Calculations on Sr₄Sn₃O₁₀ (P2₁/c) with LDA (remark: the Ruddlesden-Popper cell can't hold tilts that may lower it) yield a static dielectric constant κ (at 0 K) of 15.7.
Calculations on Ba₄Ti₃O₁₀ (Fmm2) with PBEsol (remark: the same calculation in r2SCAN+rVV10 missed its lab check; functionals disagree over twofold along one direction; the cell is polar, so this may be a frozen ferroelectric's response) yield a static dielectric constant κ (at 0 K) of 52.2.